compound & symmetry & method & result & lab value \\
\hline
RaAg6Se4 & I4/mmm, No. 139 & r²SCAN & mean atomic volume 23.7 A^3/atom & - \\
La2SiO5 & C2/c, No. 15 & r2SCAN shifted to the HSE06 gap & long-wavelength refractive index 1.80; ε∞ 3.22; n at 589 nm 1.82; long-wavelength refractive-index anisotropy 0.036; double refraction for 589 nm light 0.038; Abbe number Vd 47 & La2SiO5 (P21/c): refractive index = 1.855 (at 589 nm, middle principal value) \\
BaLaCl5 & C2/c, No. 15 & r2SCAN+rVV10 shifted to the HSE06 gap & long-wavelength refractive index 1.84; ε∞ 3.38; n at 589 nm 1.87; long-wavelength refractive-index anisotropy 0.041; double refraction for 589 nm light 0.044; Abbe number Vd 41 & - \\
Ti2TaAu & P4/mmm & r²SCAN & position of the reflectivity dip 410 nm; reflectance at the dip minimum 47 % & - \\
Sc2AuAs & Cmcm & r²SCAN & ρ × λ (worst axis) 109 ×10⁻¹⁶ Ω m² & - \\
C17H19Co & P2_1, No. 4 & r2SCAN+rVV10 shifted to the HSE06 gap & refractive index at 589 nm in a direction 15° from the a axis 1.83; refractive index n along [010] at λ = 589 nm 1.89; n(589 nm) at 27° from c 1.97 & - \\
ErAsTe & Pnma, No. 62 & r²SCAN & electron band mass 0.20 m₀ & - \\
K2NpBr6 & P-31m, No. 162 & r2SCAN+rVV10 & number of electrons in occupied 3p states per K atom 6.0; mean energy of the filled potassium 3p states measured from the valence band edge -12.23 eV; number of electrons in occupied 6d states per Np atom 2.2; number of electrons in occupied 5f states per Np atom 3.9; mean energy of the filled neptunium 5f states measured from the valence band edge -0.65 eV; number of electrons in occupied 4p states per Br atom 5.4 & - \\
YPt3Si & P4mm, No. 99 & r²SCAN & plasma frequency ωp 5.03 eV; RMS Fermi velocity 6.13 ×10⁵ m/s; ρλ 13.2 ×10⁻¹⁶ Ω m²; minimum plasma frequency 4.57 eV; largest principal plasma frequency 5.84 eV; product of resistivity and electron mean free path along the most favourable axis 10.5 ×10⁻¹⁶ Ω m² & - \\
PdAl4Si & R-3m, No. 166 & r²SCAN & principal component of the electric field gradient at the palladium site 1.58 ×10²¹ V/m²; asymmetry parameter of the electric field gradient at Pd 0.00; absolute value of the nuclear quadrupole coupling constant of palladium 25.2 MHz; frequency of the uppermost Pd NQR line 7.55 MHz; principal component of the electric field gradient at the silicon site -1.86 ×10²¹ V/m²; asymmetry parameter of the electric field gradient at Si 0.00 & - \\
MnP2S8 & P-1, No. 2 & r2SCAN+rVV10 & bulk elastic modulus 23 GPa & - \\
Tl2ReF7 & C2/c & r²SCAN & number of electrons in occupied 6s states per Tl atom 1.9; mean energy of the filled thallium 6s states measured from the valence band edge -3.31 eV; number of electrons in occupied 6p states per Tl atom 0.4; mean energy of the filled thallium 6p states measured from the valence band edge -4.89 eV; number of electrons in occupied 5d states per Re atom 4.0; mean energy of the filled rhenium 5d states measured from the valence band edge -4.90 eV & - \\
CaTi3O7 & Pnma, No. 62 & r²SCAN & average Bader charge of Ca 1.65 e; average Bader charge of Ti 2.24 e; average Bader charge of O -1.20 e & - \\
NaAsTeO5 & P-1, No. 2 & r²SCAN & shortest As–O distance 1.64 Å; shortest Te–O distance 1.92 Å; shortest Na–O distance 2.31 Å & - \\
NaLiOsBr6 & P-31c, No. 163 & r2SCAN+rVV10 & hole effective mass mh* in the (001) plane 5.8 m₀; hole mass parallel to the c-axis 3.4 m₀ & - \\
C7H8MnO7 & P3_221, No. 154 & HSE & computed energy band gap 3.79 eV & - \\